Simulation summary

Crystal & Symmetry & System & Theory & Remark & Result \\
\hline
RuIr3 & P4/mmm & Cu substituting for Ir (next to 8 Ir and 4 Ru), 1 in 24 & r²SCAN+rVV10 & - & density of states within about 0.4 eV of the Fermi level 0.880 states/eV per atom \\
cubic Ca3TlN & No. 221 & Cd at the Ca position, substituted fraction x = 1/24 & r2SCAN meta-GGA & doubtful & density of states within about 0.4 eV of the Fermi level 0.615 states/eV per atom \\
triclinic NaNi2In2 & No. 2 & - & GAM & - & density of states within about 0.4 eV of the Fermi level 0.680 states/eV per atom \\
monoclinic Mo2W3Al & No. 8 & - & revTPSS & - & density of states within about 0.4 eV of the Fermi level 0.560 states/eV per atom \\
orthorhombic Ba3Ga2Ge2 & No. 71 & Pb at the Ga position, substituted fraction x = 1/10 & DFT (PBEsol) & - & density of states within about 0.4 eV of the Fermi level 0.465 states/eV per atom \\
D022 TaAl3 & - & Pb at the Ta position, substituted fraction x = 1/9 & r²SCAN-L & - & density of states within about 0.4 eV of the Fermi level 0.285 states/eV per atom \\
orthorhombic SrMg4Ga2 & No. 65 & neutral vacant Sr site, 42 atoms/cell & optB88-vdW & - & density of states within about 0.4 eV of the Fermi level 0.456 states/eV per atom \\
hexagonal HfZr3N4 & No. 187 & - & r²SCAN+D3(BJ)-ATM & - & density of states within about 0.4 eV of the Fermi level 0.252 states/eV per atom \\
orthorhombic Sr4Pt3Ga & No. 25 & - & DFT (PBEsol) & - & density of states within about 0.4 eV of the Fermi level 0.455 states/eV per atom \\
Cu8Al15NiO32 & R-3m & - & r2SCAN meta-GGA & - & density of states within about 0.4 eV of the Fermi level 0.247 states/eV per atom; spin polarisation near the Fermi level -97.68 %; largest spin moment on one atom 0.683 μB \\
Ti3InN & Cmmm & - & r²SCAN+SOC & - & density of states within about 0.4 eV of the Fermi level 0.634 states/eV per atom \\
Sr2Pd2Ag & P4/mbm & - & DFT (PBEsol) & - & density of states within about 0.4 eV of the Fermi level 0.448 states/eV per atom \\
tetragonal RuIn2 & No. 123 & neutral vacant Ru site, 24 atoms/cell & HISS & - & density of states within about 0.4 eV of the Fermi level 0.323 states/eV per atom \\
orthorhombic RuRhAl12 & No. 38 & - & r²SCAN+SOC & - & density of states within about 0.4 eV of the Fermi level 0.293 states/eV per atom \\
hexagonal CaPt4Al6 & No. 187 & neutral Pt-on-Ca antisite defect, 66 atoms/cell & r²SCAN+SOC & - & density of states within about 0.4 eV of the Fermi level 0.365 states/eV per atom \\
tetragonal Fe2ZnGa & No. 123 & neutral vacant Zn site, 32 atoms/cell & r2SCAN meta-GGA & - & density of states within about 0.4 eV of the Fermi level 0.534 states/eV per atom; spin polarisation near the Fermi level -36.02 %; net spin moment of the cell 40.73 μB; largest spin moment on one atom 2.736 μB \\
tetragonal Pd2AuGa2 & No. 127 & Cd at the Au position, substituted fraction x = 1/6 & rev-vdW-DF2 & doubtful & density of states within about 0.4 eV of the Fermi level 0.277 states/eV per atom \\
trigonal HfV3Al2C2 & No. 156 & Mo at the vanadium position (site 3 of 3), substituted fraction x = 1/12 & HISS & - & density of states within about 0.4 eV of the Fermi level 0.340 states/eV per atom \\
monoclinic Ta2Mo4C3 & No. 12 & - & DFT-LDA & - & density of states within about 0.4 eV of the Fermi level 0.446 states/eV per atom \\
trigonal TaNbN2 & No. 156 & O at the N position (site 3 of 8), dopant: O, 12.5% & r²SCAN-L & - & density of states within about 0.4 eV of the Fermi level 0.271 states/eV per atom \\
monoclinic Sn2Si5C & No. 6 & As at the C position, substituted fraction x = 1/4 & DFT (PBEsol) & - & density of states within about 0.4 eV of the Fermi level 0.241 states/eV per atom \\
tetragonal CrPd14Te & No. 123 & neutral vacant Pd site (site 2 of 5), 32 atoms/cell & r²SCAN+rVV10 & - & density of states within about 0.4 eV of the Fermi level 1.158 states/eV per atom; spin polarisation near the Fermi level 21.37 %; largest spin moment on one atom 3.524 μB \\
tetragonal Ba2AgIn3Sn4 & No. 115 & neutral Ag-on-In antisite defect (5-fold site), 30 atoms/cell & r2SCAN meta-GGA & - & density of states within about 0.4 eV of the Fermi level 0.330 states/eV per atom \\
monoclinic Ba3TaSn2O9 & No. 10 & - & r2SCAN meta-GGA & doubtful: the average over energy may be far from the value at the Fermi level itself, and can even change the other way & density of states within about 0.4 eV of the Fermi level 0.129 states/eV per atom \\
BaCu2Si & Pmmn & neutral Cu interstitial, 32-atom cell & r2SCAN meta-GGA & - & density of states within about 0.4 eV of the Fermi level 0.398 states/eV per atom \\
orthorhombic Ta4W3Ir & No. 47 & Hf at the Ta position (next to 8 W), dopant: Hf, 4.17% & HSE06 hybrid DFT & - & density of states within about 0.4 eV of the Fermi level 0.421 states/eV per atom \\
A15 W & - & - & HSE06 hybrid DFT & - & density of states within about 0.4 eV of the Fermi level 0.266 states/eV per atom \\
tetragonal YAl6 & No. 125 & neutral O in an interstitial position, 28 atoms/cell & DFT (PBEsol) & - & density of states within about 0.4 eV of the Fermi level 0.285 states/eV per atom \\
Sc2ZrIr9 & P4/mmm & neutral Ir vacancy (site 1 of 4), 24-atom cell & DFT (PBEsol) & - & density of states within about 0.4 eV of the Fermi level 0.902 states/eV per atom \\
trigonal TaNbCAs & No. 164 & - & DFT (PBEsol) & - & density of states within about 0.4 eV of the Fermi level 0.340 states/eV per atom \\
tetragonal CaPdAl6 & No. 123 & - & DFT (PBEsol) & - & density of states within about 0.4 eV of the Fermi level 0.286 states/eV per atom \\
tetragonal CrCo3 & No. 123 & neutral vacant Co site (next to 8 Co and 4 Cr), 32 atoms/cell & r²SCAN+rVV10 & - & density of states within about 0.4 eV of the Fermi level 0.921 states/eV per atom; spin polarisation near the Fermi level -25.73 %; net spin moment of the cell 39.87 μB; largest spin moment on one atom 1.951 μB \\